Calculated properties

## Sc6C2SeS3 (space group C2/m)
DFT-r2SCAN results
enthalpy of formation: -1.70 eV atom⁻¹

## Ir2Ge3 (space group R-3c)
DFT-r2SCAN results
dNN(Ir–Ge): 2.42 angstrom

## CoMg2F6 (space group R3)
r²SCAN+U results
Co-site Vzz: 9.54 ×10²¹ V/m²
(Vxx − Vyy)/Vzz at the Co site: 0.00
absolute value of eQV_zz/h at the cobalt nucleus: 96.9 MHz
Co NQR frequency ν_NQR (highest line): 20.8 MHz

## CaAsP (space group C2)
DFT-r2SCAN results
G-modulus: 33.4 GPa
modulus of elasticity in tension: 80.4 GPa
Poisson ratio: 0.20
mass density: 3.53 g/cm3
bulk modulus of elasticity: 41.8 GPa
universal anisotropy index (5G_V/GR + KV/KR − 6): 0.47